Compound  System  Functional  Remark  Result
clean Mo(110) surface  C atom (bonded to H, 2 C and Ru, and to Mo of the surface; C-C 1.43 to 1.50 Å, C-Ru 2.25 Å, C-surface Mo 2.55 Å) of intact adsorbed (benzene)(1,3-cyclohexadiene)ruthenium, coverage 0.89 per nm²  r²SCAN ΔSCF on r²SCAN+rVV10 geometries  its lab check passed, but had no case like this; partly dissociated, with a bond stretched by over 18%  C 1s core-level binding energy (CLBE, Fermi-level reference, aligned to one measured peak) 284.39 eV
amorphous SiO2 terminated with 2.1 OSiMe3 and 2.1 OH per nm²  C atom (in C6H10; bonded to 3 H and C; one of 2 alike) of reacted 3-hexyne (turned into C7H13 (with CH3 from the slab, on Si)), coverage 0.69 per nm²  r²SCAN ΔSCF on r²SCAN+rVV10 geometries  its lab check passed, but had no case like this; one small patch, and a learned potential made the glass; the surface is metastable, as it has a lower form; other products may be lower  C 1s binding energy (referenced to the vacuum level of the adsorbate-free surface, calibrated to one measured line) 289.52 eV
hydroxylated monoclinic HfO2(-111), with 2.3 terminal OH and 2.3 bridging OH per nm²  C atom (in C8H24N4Ta; bonded to 3 H and N; one of 8 alike) of the adsorbed product of the step O-H* + Ta(NMe2)5 → O-Ta(NMe2)4* + HNMe2, coverage 0.76 per nm²  r²SCAN ΔSCF on r²SCAN+rVV10 geometries  its lab check passed, but had no case like this; the product may have lower forms  C 1s binding energy (referenced to the vacuum level of the adsorbate-free surface, calibrated to one measured line) 290.72 eV
ZrO2(-111) (monoclinic, hydroxylated, bridging OH at 4.5 nm⁻²)  C atom (in C11H19O2; bonded to 3 H and C; one of 6 alike) of reacted 2,2,6,6-tetramethyl-3,5-heptanedione (enol) (split into C11H19O2 (on Zr) and H (on O)), coverage 0.56 per nm²  r²SCAN ΔSCF on r²SCAN+rVV10 geometries  its lab check passed, but had no case like this; other products may be lower  C 1s binding energy (referenced to the vacuum level of the adsorbate-free surface, calibrated to one measured line) 289.53 eV
amorphous Al2O3 with 7.2 F per nm²  C atom (bonded to 3 H and C; one of 2 alike) of intact adsorbed AlMe2(OiPr), coverage 0.90 per nm²  PBEsol ΔSCF on r²SCAN+rVV10 geometries  its lab check passed, but had no case like this; one small patch, and a learned potential made the glass; the surface is metastable, as it has a lower form; a bond of the surface opens  C 1s binding energy (referenced to the vacuum level of the adsorbate-free surface, calibrated to one measured line) 290.60 eV
hydroxylated anatase TiO2(001) at a terminal OH coverage of 4.7 nm⁻²  C atom (in C12H30N3Ti; bonded to 3 H and C; one of 6 alike) of the adsorbed product of the step O-H* + Ti(NEt2)4 → O-Ti(NEt2)3* + HNEt2, coverage 0.78 per nm²  HSE06 ΔSCF on r²SCAN+rVV10 geometries  its lab check passed, but had no case like this; the real surface's full reconstruction is left out; the product may have lower forms  C 1s binding energy (referenced to the vacuum level of the adsorbate-free surface, calibrated to one measured line) 289.79 eV
clean W(110) surface  C atom (bonded to 3 H and N; one of 4 alike) of intact adsorbed Hf(NEtMe)4, coverage 0.67 per nm²  r²SCAN ΔSCF on r²SCAN+rVV10 geometries  its lab check passed, but had no case like this  C 1s core-level binding energy (CLBE, Fermi-level reference, aligned to one measured peak) 285.46 eV